Simulation summary

| compound | system | functional | remark | E_ads before reaction (negative = bound) [eV] | energy of reaction ΔEr (reactants and products both separated) [eV] | reaction energy from isolated reactants to adsorbed products (before desorption) [eV] | desorption energy E_des of the gaseous product [eV] |
|---|---|---|---|---|---|---|---|
| α-cristobalite SiO2(101) with a single-silanol density of 4.9 nm⁻² | reaction O-TaCl2(OH)2* + H2O → O-TaCl(OH)3* + HCl (co-reactant's ligand exchange; following O-H* + TaCl5 → O-TaCl4* + HCl and then O-TaCl4* + H2O → O-TaCl3(OH)* + HCl and then O-TaCl3(OH)* + H2O → O-TaCl2(OH)2* + HCl; the grafted Ta is bonded to one O and one OH of the surface), 1.63 nm² cell | HSE06-D3(BJ)//r2SCAN+rVV10 with a ωB97M-V cluster correction | not checked against measurements | -0.81 | 0.57 | 0.08 | 0.49 |